DFT results

compound & space group & case & theory & remark & result & measured \\
\hline
CuAsSe & P-3m1 & - & PBEsol & - & ρ(300 K) 47.9 μΩ cm & - \\
Sr₃OS₂ & P-3m1 & - & PBEsol & - & elastic stiffness constant C13 39.69 GPa; elastic stiffness constant C33 106.6 GPa; elastic stiffness constant C44 46.80 GPa; isotropic Poisson ratio (VRH) 0.262; polycrystalline longitudinal elastic wave velocity vl 5.113 km/s; transverse elastic wave velocity in the polycrystal 2.903 km/s & - \\
Cd₂AlNO₂ & Cmc2₁ & - & r2SCAN & - & a-axis lattice constant 10.16 Å; unit cell dimension b 5.965 Å; c lattice constant 5.477 Å; crystal density 5.959 g/cm^3; ⟨dNN⟩ 1.940 Å; mean nearest-neighbour (NN) distance of nitrogen for a coordination number of 2 1.851 Å & - \\
ScMnPt₂ & I4/mmm & using the TiMnPt₂ cell parameters & r2SCAN & - & lowest optical phonon frequency at Γ (imaginary shown as negative) 110.6 cm^-1 & - \\
CsRbNa₂S₂ & P4mm & - & PET-OMAD-S+D3(BJ) (machine-learned potential) & without LO-TO splitting & highest Γ-point phonon frequency 234 cm^-1 & - \\
MoTe₂ (molybdenum ditelluride) & P-6m2 & +3% (0001) biaxial strain & HSE06 & - & calculated bandgap 1.11 eV & unstrained MoTe2 (2H, P63/mmc): band gap 1.0 eV (indirect, bulk) \\
Hf2ZrPtSe7Te & Pm & - & LDA & doubtful: it includes the strain energy of another functional's geometry & formation energy -0.98 eV atom⁻¹ & - \\
Ti₂CoAl & F-43m & - & EAM (force field) & without LO-TO splitting & highest Γ-point phonon frequency 265 cm^-1 & - \\